First-principles data

the Ca<sub>2</sub>Pt<sub>2</sub>Ga<sub>3</sub>Sn(100) surface (space group Cm) (terminated by Ca over Sn and, on the other side, terminated by Ca over Ga) was studied in r2SCAN, where its mean surface energy equals 0.82 J/m² and its mean tensile surface stress averaged over directions equals 0.5 N/m.
the Th6Mn23-type Zr<sub>6</sub>Fe<sub>23</sub>(111) surface (space group Fm-3m) (terminated by Fe over 3 Fe and, on the other side, terminated by 3 Fe over 3 Zr) was studied in r2SCAN, where its mean surface energy equals 2.34 J/m² and its mean tensile surface stress averaged over directions equals 2.0 N/m.
The (001) surface of Sc2Mg2CuAu2Zn (space group P-4m2) (ending in ScMg over CuAu and, on the other side, ending in AuZn over ScMg) was studied in r2SCAN, where its mean surface energy equals 1.43 J/m² and its mean tensile surface stress averaged over directions equals 1.3 N/m.
Within r2SCAN, the MnPtAl(0001) surface (space group P6<sub>3</sub>/mmc) (terminated by Mn over PtAl and, on the other side, terminated by PtAl over Mn) is found to have a mean surface energy of 1.45 J/m² and a mean tensile surface stress averaged over directions of 1.4 N/m.
the La<sub>2</sub>PdPt(011) surface (space group Amm2) (terminated by La over Pd and, on the other side, terminated by La over Pt) was studied in r2SCAN, where its mean surface energy equals 1.12 J/m² and its mean tensile surface stress averaged over directions equals 1.3 N/m.
Within r2SCAN, the WRu<sub>3</sub>(001) surface (space group Pmm2) (terminated by Ru over W and, on the other side, terminated by Ru over Ru and W) is found to have a mean surface energy of 2.75 J/m² and a mean tensile surface stress averaged over directions of 3.8 N/m.
The (001) surface of SrSn4 (space group Cmcm) (ending in Sn over Sn and SrSn and, on the other side, ending in Sn over SrSn) was studied in r2SCAN, where its mean surface energy equals 0.52 J/m² and its mean tensile surface stress averaged over directions equals 0.8 N/m.
the Ru<sub>7</sub>B<sub>3</sub>(10-11) surface (space group P6<sub>3</sub>mc) (terminated by 3 Ru over Ru<sub>2</sub>B<sub>2</sub> and, on the other side, terminated by B over Ru and 4 Ru) was studied in r2SCAN, where its mean surface energy equals 2.88 J/m² and its mean tensile surface stress averaged over directions equals 2.9 N/m.
the Ag<sub>2</sub>InBS<sub>4</sub>(102) surface (space group I-4) (terminated by S over Ag<sub>2</sub>InBS<sub>2</sub>) was studied in r2SCAN, where its mean surface energy equals 0.40 J/m², its filled surface states above valence top equals 0.30 eV and its mean tensile surface stress averaged over directions equals 0.1 N/m.
Within r²SCAN+rVV10, the (110) surface of BaAs3 (space group C2/m) (ending in half a plane of As over As and, on the other side, ending in half a plane of As over Ba) is found to have a mean surface energy of 0.72 J/m² and a mean tensile surface stress averaged over directions of 0.9 N/m.
Within r²SCAN+rVV10, the CdSe(10-11) surface (space group P6<sub>3</sub>mc) (terminated by Se over Cd and Cd and, on the other side, terminated by Cd over Se and Se) is found to have a mean surface energy of 0.63 J/m² and a mean tensile surface stress averaged over directions of 0.2 N/m.
the EuAuIn<sub>2</sub>(001) surface (space group Cmcm) (terminated by EuAu over In and, on the other side, terminated by In over In) was studied in r2SCAN, where its mean surface energy equals 0.92 J/m² and its mean tensile surface stress averaged over directions equals 0.5 N/m.
Within r2SCAN, the LaMnCuGe<sub>2</sub>(103) surface (space group I-4m2) (terminated by Mn over Ge and, on the other side, terminated by Cu over Ge) is found to have a mean surface energy of 0.96 J/m² and a mean tensile surface stress averaged over directions of 0.8 N/m.
Within r2SCAN, the (110) surface of UAl2 (space group Fd-3m) (ending in Al over UAl and, on the other side, ending in UAl over Al) is found to have a mean surface energy of 1.55 J/m² and a mean tensile surface stress averaged over directions of 1.1 N/m.
Within r2SCAN, the Co<sub>21</sub>Ga<sub>2</sub>B<sub>6</sub>(100) surface (space group Fm-3m) (terminated by B over 2 Ga and, on the other side, terminated by 4 Co over 4 Co and Co<sub>5</sub>B<sub>4</sub>) is found to have a mean surface energy of 2.38 J/m² and a mean tensile surface stress averaged over directions of 1.2 N/m.
Within r2SCAN, the (011) surface of Fe3B4 (space group Immm) (ending in Fe over B and, on the other side, ending in B over Fe) is found to have a mean surface energy of 2.82 J/m² and a mean tensile surface stress averaged over directions of 2.4 N/m.
Within r2SCAN, the UCoGa(10-10) surface (space group P-62m) (terminated by Ga over Co and, on the other side, terminated by UCoGa over Ga) is found to have a mean surface energy of 1.68 J/m² and a mean tensile surface stress averaged over directions of 1.1 N/m.
Within r2SCAN, the Ca<sub>2</sub>MgIr<sub>4</sub>Ge<sub>3</sub>(001) surface (space group P-4m2) (terminated by Ge over 2 Ir and, on the other side, terminated by Ca over Ir) is found to have a mean surface energy of 1.36 J/m² and a mean tensile surface stress averaged over directions of 1.2 N/m.
The (10-11) surface of Co3GaGe2 (space group P6/mmm) (ending in 2 Co over Ge and, on the other side, ending in Ge over CoGa) was studied in r2SCAN, where its mean surface energy equals 1.83 J/m² and its mean tensile surface stress averaged over directions equals 1.0 N/m.
the Ge<sub>5</sub>Si<sub>11</sub>(112) surface (space group Cm) (terminated by Ge<sub>3</sub>Si<sub>5</sub> over Ge<sub>2</sub>Si<sub>6</sub> and, on the other side, terminated by Ge<sub>2</sub>Si<sub>6</sub> over Ge<sub>3</sub>Si<sub>5</sub>) was studied in r2SCAN, where its mean surface energy equals 1.49 J/m² and its mean tensile surface stress averaged over directions equals 0.4 N/m.
Within r2SCAN, the (101) surface of ErMn4Al8 (space group I4/mmm) (ending in ErMn2Al2 over Al and, on the other side, ending in Al over Al and Mn2Al2) is found to have a mean surface energy of 1.67 J/m² and a mean tensile surface stress averaged over directions of 0.1 N/m.
Within r²SCAN+U, the (010) surface of Ca3Cr3(PO4)4 (space group P-1) (ending in Cr2O over 2 O and, on the other side, ending in O over O and Ca) is found to have a mean surface energy of 0.86 J/m², a filled surface states above valence top of 0.23 eV, an empty surface states below conduction bottom of 0.40 eV and a mean tensile surface stress averaged over directions of -0.1 N/m.
the CuHg<sub>2</sub>GaS<sub>4</sub>(102) surface (space group I-4) (terminated by S over CuHg<sub>2</sub>GaS<sub>2</sub>) was studied in r2SCAN, where its mean surface energy equals 0.39 J/m² and its mean tensile surface stress averaged over directions equals 0.2 N/m.
Within r²SCAN+rVV10, the Sn<sub>3</sub>IrS<sub>8</sub>(10-17) surface (space group R-3m) (terminated by 2 S (out of 3 S) over S (out of 3 S), S, SnIr, S, 2 S (out of 3 S) and 2 Sn and, on the other side, terminated by S (out of 3 S) over 2 S (out of 3 S), 2 Sn, S (out of 3 S) and S) is found to have a mean surface energy of 0.34 J/m² and a mean tensile surface stress averaged over directions of 0.1 N/m.